DFT results

1. Ti<sub>3</sub>VMn<sub>2</sub>C (F-43m, no. 216): r²SCAN ρ 5.54 g/cc, energy relative to the most stable decomposition products 96 meV per atom, cohesive energy E<sub>c</sub> 5.02 eV atom⁻¹, N(E<sub>F</sub>) 0.96 per eV per atom
2. InSn<sub>2</sub>As (R3m, no. 160): r2SCAN+rVV10 ρ 5.61 g/cc, energy relative to the most stable decomposition products 62 meV per atom, cohesive energy E<sub>c</sub> 3.28 eV atom⁻¹, N(E<sub>F</sub>) 0.03 per eV per atom
3. Fe<sub>2</sub>ZrS<sub>7</sub> (Amm2, no. 38): r2SCAN+rVV10 ρ 3.25 g/cc, energy relative to the most stable decomposition products 223 meV per atom, cohesive energy E<sub>c</sub> 4.43 eV atom⁻¹
4. Sr<sub>2</sub>ZnSiS<sub>5</sub> (Cc, no. 9): r²SCAN ρ 3.27 g/cc, energy relative to the most stable decomposition products 84 meV per atom, cohesive energy E<sub>c</sub> 4.27 eV atom⁻¹
5. ordered InSb<sub>0.5</sub>As<sub>0.5</sub> (P3m1, no. 156): r2SCAN+rVV10 ρ 5.65 g/cc, energy relative to the most stable decomposition products 36 meV per atom, cohesive energy E<sub>c</sub> 3.03 eV atom⁻¹, N(E<sub>F</sub>) 0.02 per eV per atom
6. ordered ZrIrSb<sub>0.5</sub>As<sub>0.5</sub> (P-4m2, no. 115): r²SCAN ρ 10.48 g/cc, energy relative to the most stable decomposition products 21 meV per atom, cohesive energy E<sub>c</sub> 6.24 eV atom⁻¹
7. YTa2Co9 (R-3m), no spin: r²SCAN ρ 10.94 g/cc, cohesive energy E<sub>c</sub> 5.14 eV atom⁻¹, N(E<sub>F</sub>) 1.267 per eV per atom
8. Ti<sub>2</sub>BC (C2/m, no. 12): r²SCAN ρ 4.58 g/cc, energy relative to the most stable decomposition products 21 meV per atom, cohesive energy E<sub>c</sub> 6.74 eV atom⁻¹, N(E<sub>F</sub>) 0.25 per eV per atom
9. Ti<sub>2</sub>SnO<sub>5</sub> (I4mm, no. 107): r2SCAN+rVV10 ρ 5.22 g/cc, energy relative to the most stable decomposition products 222 meV per atom, cohesive energy E<sub>c</sub> 6.12 eV atom⁻¹
10. Cs<sub>4</sub>NaPbNS<sub>3</sub> (P-1, no. 2): r²SCAN ρ 4.02 g/cc, energy relative to the most stable decomposition products 68 meV per atom, cohesive energy E<sub>c</sub> 3.00 eV atom⁻¹
11. MgMn<sub>2</sub>Rh<sub>2</sub>P<sub>4</sub> (P2<sub>1</sub>/m, no. 11): r2SCAN+rVV10 ρ 5.96 g/cc, cohesive energy E<sub>c</sub> 4.48 eV atom⁻¹, N(E<sub>F</sub>) 0.308 per eV per atom
12. YPt4In (F-43m): r²SCAN ρ 14.96 g/cc, energy relative to the most stable decomposition products 42 meV per atom, cohesive energy E<sub>c</sub> 5.74 eV atom⁻¹, N(E<sub>F</sub>) 0.59 per eV per atom